Calculated properties

[RPBE on rescaled PBEsol geometries] Cu (copper) [Fm-3m, cubic], Ge impurity on the (100) surface, surface: vicinal (9 -1 1) (no reconstruction), step-edge direction: [011], terrace width: 11.4 Å, coverage: 1 Ge per 7.6 Å of step (remark: the same calculation in r2SCAN+rVV10 missed its lab check): E_terrace − E_step (total energies at the most stable site of each kind, positive if the step is preferred) = 0.15 eV, step energy change Δβ per unit length (Ge moved from terrace to step) = -20 meV/Å, log10 enrichment factor of the preferred step site over the preferred terrace site from dilute-limit Boltzmann statistics at 25 °C = 2.6, log10 enrichment factor of the preferred step site over the preferred terrace site from dilute-limit Boltzmann statistics at 200 °C = 1.6, log10 enrichment factor of the preferred step site over the preferred terrace site from dilute-limit Boltzmann statistics at 400 °C = 1.2
[DD-PBE0 on HSE06 geometries] zircon (ZrSiO4), N–vacancy defect pair (NO–VO), charge 0, spin 1/2, about Cs symmetry, nucleus: Zr with 6 O at 2.07 to 2.27 Å and 1 N at 2.12 Å, 3.06 Å from the atom with the most spin (remark: this charge is never the stable one): ⁹¹Zr nuclear quadrupole coupling constant (NQCC) = -42.7 MHz, spin density integrated over the atom's Voronoi cell = 0.046 electrons